[r²SCAN] amorphous ternary oxide containing indium and zinc in a mole ratio of 1 to 1, In atom (bonded to 5 O; 3.19 Å from the defect) at an O vacancy holding one H (charge +1; as H on metal; the missing O was bonded to 4 In; nearest metals In at 2.1 Å, In at 2.2 Å, In at 2.8 Å, Zn at 3.2 Å and In at 3.2 Å) (remark: not checked against measurements; a learned potential made the glass; includes a lasting rearrangement of the glass; without the cell's charged background, about 0.2 eV higher per unit of positive charge; with the core hole its sign may differ): initial-state In 1s core-level binding energy shift relative to the In average in the defect-free film = 0.44 eV, initial-state In 1s core-level binding energy shift relative to the same atom in the defect-free structure = -0.22 eV
[r²SCAN] low-density a-InGaZnO4 model with ρ = 5.24 g·cm⁻³, In atom (bonded to 5 O; 3.37 Å from the defect) at an O vacancy (charge +2; the missing O was bonded to 3 In and 1 Zn; nearest metals In at 2.4 Å, In at 2.6 Å, Zn at 2.8 Å, In at 3.2 Å and Zn at 3.3 Å) (remark: not checked against measurements; a learned potential made the glass; includes a lasting rearrangement of the glass; without the cell's charged background, about 0.2 eV higher per unit of positive charge; with the core hole its sign may differ): initial-state In 1s core-level binding energy shift relative to the In average in the defect-free film = 0.03 eV, initial-state In 1s core-level binding energy shift relative to the same atom in the defect-free structure = 0.06 eV
[r²SCAN] amorphous ternary oxide containing indium and gallium in a mole ratio of 1 to 2, In atom (bonded to 5 O; 3.15 Å from the defect) at interstitial H (charge -1; as a hydroxyl; nearest metals Ga at 2.3 Å, Ga at 2.6 Å, Ga at 2.7 Å, In at 2.8 Å and Ga at 3.1 Å) (remark: not checked against measurements; a learned potential made the glass; metals trap two of the electrons, and in HSE06 such forms are almost never as stable as charge +1; includes a lasting rearrangement of the glass; without the cell's charged background, about 0.2 eV higher per unit of positive charge; with the core hole its sign may differ): initial-state In 1s core-level binding energy shift relative to the In average in the defect-free film = 0.52 eV, initial-state In 1s core-level binding energy shift relative to the same atom in the defect-free structure = 0.20 eV
[r²SCAN] a-InGaZnO (In:Ga:Zn = 2:1:1), In atom (bonded to 5 O; 2.64 Å from the defect) at an O vacancy (charge +2; the missing O was bonded to 4 In; nearest metals In at 2.1 Å, In at 2.2 Å, In at 2.6 Å, In at 2.9 Å and In at 3.5 Å) (remark: not checked against measurements; a learned potential made the glass; without the cell's charged background, about 0.2 eV higher per unit of positive charge; with the core hole its sign may differ): initial-state In 1s core-level binding energy shift relative to the In average in the defect-free film = 0.10 eV, initial-state In 1s core-level binding energy shift relative to the same atom in the defect-free structure = -0.12 eV